Computed values

optB88-vdW//r2SCAN+rVV10 predicts that the reaction [C2H2N3]* + HfCl4 → Cl* + [C2H2N3]HfCl3 at a full inhibitor layer of 1,2,4-triazole (bound by triazole + OH* → C2H2N3* + H2O; 3.4 per nm²), less one molecule per cell, on amorphous SiO2 with 4.1 OH/nm² (slab cell with a surface area of 1.45 nm²) (remark: not checked against measurements; one patch of a glass that a learned potential made; the slab has a lower form) has a ΔETS (vs. separated reactants) of -0.22 eV, a transition-state energy relative to the adsorbed state of 1.44 eV, a reaction energy from the separated reactants to the adsorbed products of -1.32 eV and a reaction energy between isolated reactants and isolated products of 0.31 eV.